DFT results

With HSE06 hybrid DFT, we obtain for CsZnSbBrCl5 (P1) (remark: doubtful: it includes the strain energy of another functional's geometry) an energy of mixing from CsZnSbCl6 and CsZnSbBr6 in the P312 structure of -1.416 meV/atom.